DFT results

1. (100)-oriented NbW$_{2}$Mo$_{4}$ surface in #69, 7.9-Å-thick slab: GGA-PBEsol WF 4.20 eV
2. BaFe2Se4 in I4/m, (101) surface, 12.9 Å film: TASK (remark: not the ground state; doubtful) WF 4.84 eV
3. Ti4SnBiN2 in P-6m2, (11-20) surface, 8.0 Å film: r2SCAN+SOC WF 3.79 eV
4. (11$\bar{2}$0)-oriented CaNbB$_{4}$ surface in #191, 4.6-Å-thick slab: r2SCAN+D3(BJ) WF 3.57 eV
5. PdNi2Ge2 in Pm, (010) surface, 5.5 Å film: r2SCAN+rVV10 WF 4.85 eV
6. HfCoAl2 in Cmcm, (001) surface, 16.5 Å film: GGA-PBEsol WF 4.02 eV
7. (100)-oriented V$_{4}$Ru$_{4}$Ir$_{5}$ surface in #87, 9.7-Å-thick slab: r²SCAN WF 4.58 eV
8. (110)-oriented Y$_{5}$RuIr$_{4}$ surface in #123, 7.2-Å-thick slab: r²SCAN WF 3.84 eV
9. (11$\bar{2}$0)-oriented Cu$_{3}$Al surface in #156, 6.6-Å-thick slab: HSE WF 4.30 eV
10. HfSTe in P21/m, sheet, 1 layer: LDA (remark: doubtful) WF 5.16 eV
11. (100)-oriented SrCa$_{2}$Cu$_{9}$ surface in #12, 4.2-Å-thick slab: r2SCAN+D3(BJ) WF 3.19 eV
12. AsTe2, (0001) film, about 11 Å thick, with S for the outermost Te: r2SCAN-L WF 5.64 eV
13. NbWMo4 in Cmm2, (100) surface, 7.9 Å film: mBEEF WF 3.88 eV
14. CoPt2Ni3 in P3m1, (11-20) surface, 3.9 Å film: GGA-PBEsol WF 4.95 eV
15. NbWMo2 in Immm, (100) surface, 11.1 Å film: HISS WF 3.86 eV
16. HfTiAuCu in P4mm, (110) surface, 11.6 Å film: LDA WF 4.23 eV
17. (001)-oriented ScRu$_{4}$Sn$_{6}$ surface in #121, 14.6-Å-thick slab: r2SCAN+D3(BJ) WF 4.74 eV
18. (11$\bar{2}$0)-oriented ZrTiB$_{4}$ surface in #191, 7.7-Å-thick slab: LDA WF 4.48 eV
19. Co3Ni2Al5 in P4/mmm, (101) surface, 11.1 Å film: r²SCAN WF 4.19 eV
20. (110)-oriented Au$_{3}$InSb$_{2}$ surface in #139, 8.4-Å-thick slab: vdW-DF WF 4.39 eV
21. (110)-oriented Ti$_{3}$CuZn$_{2}$ surface in #123, 7.8-Å-thick slab: GGA-PBEsol WF 4.01 eV
22. Cd5HgO6 in C2/m, (010) surface, 10.0 Å film: r²SCAN WF 4.87 eV
23. In5P2Sb3, (010) film, about 9 Å thick (on the ordered crystal's own axes): BEEF-vdW WF 4.67 eV
24. (110)-oriented Pd$_{3}$CuIn$_{2}$ surface in #123, 6.9-Å-thick slab: HSE WF 4.61 eV